First-principles data

| formula | symmetry | theory | result |
|---|---|---|---|
| HgThV2O8 | I-4m2 | r²SCAN + SOC | r2SCAN gap with SOC 2.96 eV |
| RbBa2PuO6 | P2_1/c | r²SCAN+U | Rb 4p PDOS per atom integrated over occupied states 5.9; barycentre of the filled part of the Rb 4p band referenced to the valence band edge Ev -9.21 eV; Ba 5p PDOS per atom integrated over occupied states 5.9; barycentre of the filled part of the Ba 5p band referenced to the valence band edge Ev -10.63 eV; Pu 6d PDOS per atom integrated over occupied states 1.7; barycentre of the filled part of the Pu 6d band referenced to the valence band edge Ev -2.82 eV |
| Mg6Pd5As | Immm | DFT-r2SCAN | lightness in the CIE L*a*b* color space 84; CIELAB red-green coordinate a* 1; CIELAB b* (+ yellow, − blue) 2; CIELAB chroma C* 2 |
| KLiWO4·H2O | Pbca | DFT-r2SCAN | m*h,b 5.6 m_0; hole effective mass along [100] 21 m_0; hole mass parallel to the c-axis 41 m_0 |